When an O atom (bonded to 1 In, 2 Ga and 1 Zn; 3.51 Å from the defect) at an O vacancy (charge 0; the missing O was bonded to 2 In and 1 Ga; nearest metals In at 1.5 Å, Ga at 1.7 Å, In at 2.5 Å, Zn at 3.2 Å and In at 3.5 Å) in low-density a-InGaZnO<sub>4</sub> (ρ = 5.53 g/cm³) is calculated with HSE06 on r2SCAN geometries (remark: such values missed their lab check; a learned potential made the glass), the ¹⁷O QCC (C_Q) is -3.75 MHz.